Computed values

compound	symmetry	theory	result	measured
ordered ZnAs0.5P0.5	Pca21	DFT (r2SCAN)	volumetric mass density 5.38 g/cm3; signed distance to the hull of all other phases (positive above) 45 meV per atom; E_coh 2.52 eV per atom	-
VO2	P4/nmm	r²SCAN+U	volumetric mass density 4.32 g/cm3; signed distance to the hull of all other phases (positive above) 125 meV per atom	VO2 (P21/c): density = 4.68 g/cm³
K2BaSnSeS3	Cc	DFT (r2SCAN)	volumetric mass density 3.56 g/cm3; signed distance to the hull of all other phases (positive above) 1 meV per atom; E_coh 3.73 eV per atom	-
VTiO4	Cmmm	DFT-PBEsol	volumetric mass density 4.50 g/cm3; signed distance to the hull of all other phases (positive above) 44 meV per atom; density of states at the Fermi energy 0.44 per eV per atom	-
Y2Gd2O4TeF2	I4/mmm	DFT (r2SCAN)	volumetric mass density 6.72 g/cm3; signed distance to the hull of all other phases (positive above) 15 meV per atom; E_coh 6.61 eV per atom	-
Te3Se3	R-3	DFT (r2SCAN)	volumetric mass density 5.12 g/cm3; signed distance to the hull of all other phases (positive above) 19 meV per atom; E_coh 2.39 eV per atom	-
Li3TaTe4	P-43m	DFT (r2SCAN)	volumetric mass density 4.04 g/cm3; signed distance to the hull of all other phases (positive above) 37 meV per atom; E_coh 3.52 eV per atom	-
HfTi2TaN4	P63/mmc	DFT (r2SCAN)	volumetric mass density 10.30 g/cm3; signed distance to the hull of all other phases (positive above) 68 meV per atom; E_coh 7.08 eV per atom; density of states at the Fermi energy 0.46 per eV per atom	-